Formula; System; Theory; Remark; Ga 2p chemical shift in binding energy, referenced to the average of all Ga sites in the defect-free film [eV]
InGaZnO4 with an amorphous structure; "Ga atom (with a share of the trapped electrons; neighbours O at 1.86, 1.89 and 1.96 Å; nearest metal In at 2.74 Å; 2.82 Å from the defect) at interstitial H (charge -1; as a hydroxyl; nearest metals Ga at 2.5 Å, Ga at 2.7 Å, In at 2.7 Å, Zn at 2.7 Å and Ga at 2.8 Å)"; LAK ΔSCF on r²SCAN geometries; "not checked against measurements; a learned potential made the glass; it may ionize in a larger cell; metals trap two of the electrons, and in HSE06 such forms are almost never as stable as charge +1; includes a lasting rearrangement of the glass; without the cell's charged background, about 0.2 eV higher per unit of positive charge"; -0.75